InGaZnO$_{4}$ in the amorphous state, In atom (bonded to 5 O; 3.53 Å from the defect) at an O vacancy holding two H (charge 0; as two H on metals; the missing O was bonded to 2 In and 1 Zn; nearest metals In at 2.0 Å, In at 2.4 Å, Zn at 3.2 Å, Ga at 3.3 Å and Ga at 3.6 Å); HSE06 on r²SCAN geometries (remark: such values missed their lab check, which had only other elements; a learned potential made the glass); quadrupole coupling C_Q of ¹¹⁵In 257 MHz
clean Mo(110), surface Mo atom (bonded to 10 Mo, and to Cl and Al of the adsorbate; 0.1 Å above the adsorbate-free surface's top heavy atom) beside intact adsorbed AlCl3, adsorption density 0.89 nm⁻²; r²SCAN+rVV10 (remark: at best metastable, as a reacted form is lower); shortest bond length Mo-Mo 2.70 Å; longest bond length Mo-Mo 3.16 Å; bond length Mo-Cl (to the adsorbate) 2.56 Å; bond length Mo-Al (to the adsorbate) 2.98 Å
amorphous SiN:H network in which H makes up 20% of the atoms (Si$_{44}$N$_{62}$H$_{26}$ cell), reaction Si-H + H2 → Si-H + H2 of one molecule with one Si-H bond, averaged over 3 representative bonds; r²SCAN+rVV10 (remark: barely checked against measurements; the glass is a bond-switching model; probably about 0.2 eV too low, to judge by coupled cluster on molecules; at some sites a higher saddle may lie on the way); transition-state energy (relative to the free gas and the empty glass) 2.60 eV; activation barrier (from the molecule's lowest state beside the bond) 2.46 eV
an adatom of Mo on free-standing monolayer h-BN; rev-vdW-DF2 (remark: not checked against measurements); formation energy when neutral (from bcc Mo) 6.50 eV